r2SCAN+SOC predicts that a neutral iridium vacancy defect in MgTiIrRh (F-43m) (32 atoms per supercell, pure elements as reference) (remark: doubtful: it includes the strain energy of another functional's geometry) has a formation energy of 2.86 eV.

r2SCAN+SOC predicts that a neutral gallium-on-hafnium antisite defect (next to 10 Cu, 2 Ga and 2 Hf) in Hf2Cu3Ga (Fmmm) (36 atoms per supercell, pure elements as reference) (remark: doubtful: it includes the strain energy of another functional's geometry) has a formation energy of 1.00 eV.

r2SCAN gives a neutral sulfur vacancy defect in Hg2SiS4 (I-4) (35 atoms per supercell, pure elements as reference) (remark: doubtful: it includes the strain energy of another functional's geometry) a formation energy of 1.69 eV.

PET-MAD-S 1.6+D3(BJ) (machine-learned potential) predicts that a neutral antimony-on-phosphorus antisite defect (next to 4 In) in ordered In0.8Ga0.2P0.6Sb0.4 (I-4m2) (30 atoms per supercell, pure elements as reference) has a formation energy of 0.38 eV.

r2SCAN gives a neutral strontium vacancy defect in SrLaCuTe3 (P-1) (36 atoms per supercell, pure elements as reference) a formation energy of 4.86 eV.

r2SCAN+SOC predicts that a neutral iridium vacancy defect in VWIr2 (P4/mmm) (32 atoms per supercell, pure elements as reference) has a formation energy of 3.58 eV.

PBEsol gives a neutral Sn vacancy in La3Rh2PtSn3 (P31m) (27-atom cell, from the pure elements) a formation energy of 2.51 eV.

mBEEF predicts that a neutral scandium vacancy defect in ScCrS3 (R-3) (30 atoms per supercell, pure elements as reference) (remark: doubtful: it includes the strain energy of another functional's geometry) has a formation energy of 7.63 eV.

SOGGA gives a neutral Ti vacancy (site 5 of 5) in ZrTi7C4 (Pm) (36-atom cell, from the pure elements) (remark: doubtful: it includes the strain energy of another functional's geometry) a formation energy of 5.01 eV.

MS-B86bl gives a neutral zirconium-on-hafnium antisite defect in Hf3Zr3NiSb2 (P31m) (27 atoms per supercell, pure elements as reference) (remark: doubtful: it includes the strain energy of another functional's geometry) a formation energy of -0.03 eV.

HSE06 gives a neutral phosphorus vacancy defect in ordered In0.25Ga0.75P0.25As0.75 (Pmm2) (32 atoms per supercell, pure elements as reference) (remark: doubtful: it includes the strain energy of another functional's geometry) a formation energy of 3.16 eV.

vdW-DF predicts that a neutral cesium vacancy defect (next to 3 As and 9 Cs) in Cs3As (cesium arsenide) (P63cm) (Cs-rich environment, 24 atoms per supercell) (remark: doubtful: it includes the strain energy of another functional's geometry) has a formation energy of 0.82 eV.

HSE06 predicts that a neutral indium-on-palladium antisite defect in Zr2PtPdCu2In2 (P-4m2) (32 atoms per supercell, pure elements as reference) (remark: doubtful: it includes the strain energy of another functional's geometry) has a formation energy of 2.22 eV.

AM05 gives a neutral copper vacancy defect (site 2 of 2) in YCuAl2 (C2/m) (36 atoms per supercell, pure elements as reference) (remark: doubtful: it includes the strain energy of another functional's geometry) a formation energy of 1.16 eV.

PET-OMAD-S (machine-learned potential) predicts that a neutral interstitial lithium atom in ordered Ge0.2Si0.8C (C2) (40 atoms per supercell, pure elements as reference) has a formation energy of 1.61 eV.

PET-OMAD-S (machine-learned potential) gives a neutral Pd vacancy (next to 6 Pd and 6 Pt) in Pt2Pd5 (C2/m) (28-atom cell, Pd-rich) a formation energy of 1.35 eV.